DFT results

PBE0-D3(BJ) on r2SCAN+rVV10 geometries run on densified amorphous SiO₂ network, one H2O molecule, at the bottleneck of one simulation cell, within a ring of 6 Si and 6 O, centered 2.13 Å from the nearest atom of the unperturbed glass, shortest contact H···O 1.92 Å (remark: not checked against measurements; the glass is a bond-switching model) finished: permeation barrier (highest point on the lowest-barrier path through the glass, relative to the free gas) = 1.25 eV, diffusion barrier (highest point on the lowest-barrier path through the glass, relative to the lowest-energy site) = 1.49 eV
PBE0-D3(BJ) on r2SCAN+rVV10 geometries run on glassy Al₃O₃N, one Ar atom, bottleneck geometry for a single cell: centre to nearest atom of the empty glass 1.33 Å, ring composition 6 Al, 1 N and 5 O, shortest guest–glass separation Ar···O 2.58 Å (remark: not checked against measurements; a learned potential made the glass; bonds of the glass change; a lower path may be missing) finished: permeation barrier (highest point on the lowest-barrier path through the glass, relative to the free gas) = 5.80 eV, diffusion barrier (highest point on the lowest-barrier path through the glass, relative to the lowest-energy site) = 3.58 eV